Simulation summary

Within GGA-PBE, NaNbS2 [P63/mmc] (-3.6% (10-10) biaxial strain) is found to have a strain-induced change in total energy of 26.89 meV atom⁻¹ and an average in-plane stress (σxx + σyy)/2 (tensile > 0) of -6.740 GPa.
dicobalt carbide [Pnnm] (+3.6% biaxial strain parallel to (001), zero out-of-plane strain) was studied in PET-OMAD-S (machine-learned potential), where its strain-induced change in total energy equals 40.09 meV atom⁻¹ and its average in-plane stress (σxx + σyy)/2 (tensile > 0) equals 18.33 GPa.